DFT results

(NH4)2HPO3·H2O (space group P21/c) by r²SCAN+rVV10 -> P-site V_zz 0.44 ×10²¹ V/m², asymmetry parameter η of the P EFG tensor 0.86
Ba2SrO3 (space group Fddd) by r²SCAN shifted to the HSE06 gap -> refractive index in the long-wavelength limit 1.90, electronic dielectric constant 3.60, refractive index n (λ = 589 nm) 1.94, long-wavelength refractive-index anisotropy 0.002, Δn(589 nm) 0.002, Abbe coefficient 29
Y6Ge3SeS2 (space group C2/m) by DFT-HSE06 -> computed band-gap energy 0.00 eV
LaY2Pt2AgIn3 (space group Amm2) by DFT-r2SCAN -> CIELAB lightness L* 77, color coordinate a* 4, yellowness (b*) 0.00, chroma C* 4
BaRhAg2In4 (space group R-3m) by DFT-r2SCAN -> R(450 nm) 46 %, R(550 nm) 47 %, R(633 nm) 55 %, R(650 nm) 57 %
FrTlS (space group Pnma) by r²SCAN+rVV10 -> E_above_hull 0.0 meV per atom, ρ_calc 7.00 g cm⁻³, formation enthalpy with spin-orbit coupling -0.861 eV per atom
Pd9Pt2Sb (space group P4/mmm) by DFT-r2SCAN -> Sb-site V_zz -3.55 ×10²¹ V/m², asymmetry parameter η of the Sb EFG tensor 0.00, magnitude of the Sb quadrupole coupling constant 46.6 MHz, highest NQR transition frequency for Sb 14.0 MHz
NaAgBiCl5 (space group C2/c) by r²SCAN+rVV10 -> shortest Ag–Cl distance 2.56 Å, shortest Na–Cl distance 2.66 Å, shortest Bi–Cl distance 2.70 Å
RbNa2AsO4 (space group I-42m) by DFT-r2SCAN -> effective mass of electrons 0.45 m₀
HfZr2NiAu2Al3 (space group Amm2) by DFT-r2SCAN -> worst-axis ρ_0λ 64.2 ×10⁻¹⁶ Ω m²
KAuTe (space group P63/mmc) by r²SCAN+rVV10 -> ratio of bulk modulus to shear modulus 1.87, longitudinal wave velocity 2.97 km s⁻¹, transverse speed of sound 1.66 km s⁻¹, average elastic wave velocity v_m 1.85 km s⁻¹, characteristic Debye temperature Θ 176 K, minimum lattice thermal conductivity κ_min 0.36 W m-1 K-1
MnPdSi (space group P-62m) by DFT-r2SCAN -> shortest Pd–Si distance 2.41 Å, shortest Mn–Si distance 2.63 Å